Calculated properties

amorphous oxide of In and Ga in the atomic ratio 1:1, Ga atom (bonded to 5 O; 3.98 Å from the defect) at interstitial H (charge +1; as a hydroxyl; nearest metals Ga at 2.4 Å, In at 2.7 Å, Ga at 3.0 Å, Ga at 3.0 Å and In at 3.1 Å) by HSE06 on r²SCAN geometries (remark: such values missed their lab check; a learned potential made the glass) → quadrupole coupling C_Q of ⁷¹Ga 16.2 MHz
non-crystalline In–Ga–Zn oxide with [In]:[Ga]:[Zn] = 1:1:2, In atom (bonded to 5 O; 2.16 Å from the defect) at an O vacancy (charge 0; the missing O was bonded to 2 In and 2 Zn; nearest metals Zn at 1.7 Å, In at 2.2 Å, In at 2.6 Å, Zn at 3.0 Å and Ga at 3.1 Å) by LAK on r²SCAN geometries (remark: such values missed their lab check, which had only other elements; a learned potential made the glass) → quadrupole coupling C_Q of ¹¹⁵In -176 MHz
MoSi2 (I4/mmm), (101) surface, outer planes as cut: Mo/Si/Si/Mo at depths of 0.0/1.0/2.0/3.0 Å, axes: 3.2 × 3.2 × 7.9 Å by r²SCAN+rVV10//rev-vdW-DF2 (remark: not checked against measurements) → surface energy (at mid-range chemical potentials) 4.13 J/m²
Co4 cluster adsorbed on the clean (-111) surface of monoclinic HfO<sub>2</sub>, lowest-energy geometry found, no chemical reaction with the support by rev-vdW-DF2 (remark: the same calculation in r2SCAN+rVV10 missed its lab check; rests on an intact structure that is metastable against reacting with the surface) → binding energy per atom against isolated adatoms (positive if bound) 1.48 eV, energy to detach one atom as an isolated adatom 1.98 eV